{"compound": "U2Tl3RbTe6", "space_group": "C2/m", "method": "r2SCAN+rVV10", "electrons per atom (filled shells, U 5f)": 2.9, "band centre from the valence band top (filled shells, U 5f) [eV]": -0.62, "electrons per atom (filled shells, Te 5s)": 1.7, "band centre from the valence band top (filled shells, Te 5s) [eV]": -10.43, "electrons per atom (filled shells, Te 5p)": 4.4, "band centre from the valence band top (filled shells, Te 5p) [eV]": -1.91}
{"compound": "VLi3Se2S2", "space_group": "Cmm2", "method": "r2SCAN+rVV10", "electrons per atom (filled shells, V 3d)": 3.8, "band centre from the valence band top (filled shells, V 3d) [eV]": -2.06, "electrons per atom (filled shells, Se 4p)": 4.7, "band centre from the valence band top (filled shells, Se 4p) [eV]": -1.33, "electrons per atom (filled shells, S 3p)": 4.8, "band centre from the valence band top (filled shells, S 3p) [eV]": -1.87}
{"compound": "RhBaOF4", "space_group": "Pbcm", "method": "r2SCAN", "electrons per atom (filled shells, Ba 5p)": 5.9, "band centre from the Fermi level (filled shells, Ba 5p) [eV]": -10.85, "electrons per atom (filled shells, Rh 4d)": 6.8, "band centre from the Fermi level (filled shells, Rh 4d) [eV]": -3.24, "electrons per atom (filled shells, O 2p)": 4.8, "band centre from the Fermi level (filled shells, O 2p) [eV]": -3.99}
{"compound": "MnY2Si2", "space_group": "C2/m", "method": "r2SCAN", "electrons per atom (filled shells, Y 4d)": 2.2, "band centre from the Fermi level (filled shells, Y 4d) [eV]": -2.29, "electrons per atom (filled shells, Mn 3d)": 5.6, "band centre from the Fermi level (filled shells, Mn 3d) [eV]": -3.02, "electrons per atom (filled shells, Si 3p)": 3.2, "band centre from the Fermi level (filled shells, Si 3p) [eV]": -2.89}
{"compound": "Bi2NiY6", "space_group": "P-62m", "method": "r2SCAN+rVV10", "electrons per atom (filled shells, Y 4d)": 2.1, "band centre from the Fermi level (filled shells, Y 4d) [eV]": -1.69, "electrons per atom (filled shells, Ni 3d)": 8.8, "band centre from the Fermi level (filled shells, Ni 3d) [eV]": -1.94, "electrons per atom (filled shells, Bi 6s)": 1.6, "band centre from the Fermi level (filled shells, Bi 6s) [eV]": -11.46}
{"compound": "GaCaBa2", "space_group": "P4/mmm", "method": "r2SCAN", "electrons per atom (filled shells, Ba 5p)": 6.0, "band centre from the Fermi level (filled shells, Ba 5p) [eV]": -14.20, "electrons per atom (filled shells, Ga 4s)": 1.8, "band centre from the Fermi level (filled shells, Ga 4s) [eV]": -5.61, "electrons per atom (filled shells, Ga 4p)": 2.9, "band centre from the Fermi level (filled shells, Ga 4p) [eV]": -0.99}
{"compound": "MoRhGaO6", "space_group": "P42nm", "method": "r2SCAN", "electrons per atom (filled shells, Mo 4d)": 3.3, "band centre from the valence band top (filled shells, Mo 4d) [eV]": -5.45, "electrons per atom (filled shells, O 2p)": 4.8, "band centre from the valence band top (filled shells, O 2p) [eV]": -4.09}
{"compound": "BiTlK2", "space_group": "Pbcm", "method": "r2SCAN+rVV10", "electrons per atom (filled shells, K 3p)": 6.0, "band centre from the Fermi level (filled shells, K 3p) [eV]": -14.71, "electrons per atom (filled shells, Tl 6s)": 1.6, "band centre from the Fermi level (filled shells, Tl 6s) [eV]": -5.66, "electrons per atom (filled shells, Tl 6p)": 1.8, "electrons per atom (filled shells, Bi 6s)": 1.8}
{"compound": "MnSb3P4O16", "space_group": "Pm", "method": "r2SCAN+U", "electrons per atom (filled shells, Mn 3d)": 4.9, "band centre from the Fermi level (filled shells, Mn 3d) [eV]": -3.96, "electrons per atom (filled shells, Sb 5s)": 1.7, "band centre from the Fermi level (filled shells, Sb 5s) [eV]": -6.55, "electrons per atom (filled shells, Sb 5p)": 1.4, "band centre from the Fermi level (filled shells, Sb 5p) [eV]": -5.37}
{"compound": "ordered Cd0.5Zn0.5Se", "space_group": "P-4m2", "method": "r2SCAN+rVV10", "electrons per atom (filled shells, Cd 4d)": 10, "band centre from the valence band top (filled shells, Cd 4d) [eV]": -7.97, "electrons per atom (filled shells, Zn 3d)": 10, "band centre from the valence band top (filled shells, Zn 3d) [eV]": -6.39, "electrons per atom (filled shells, Se 4p)": 5.2, "band centre from the valence band top (filled shells, Se 4p) [eV]": -2.30}
{"compound": "Sc2Ga2Al", "space_group": "Fdd2", "method": "r2SCAN", "electrons per atom (filled shells, Al 3p)": 2.3, "band centre from the Fermi level (filled shells, Al 3p) [eV]": -3.28}
{"compound": "BiZr3", "space_group": "P21/m", "method": "r2SCAN", "electrons per atom (filled shells, Zr 4d)": 3.1, "band centre from the Fermi level (filled shells, Zr 4d) [eV]": -1.35, "electrons per atom (filled shells, Bi 6s)": 1.6, "band centre from the Fermi level (filled shells, Bi 6s) [eV]": -11.51, "electrons per atom (filled shells, Bi 6p)": 3.6, "band centre from the Fermi level (filled shells, Bi 6p) [eV]": -3.26}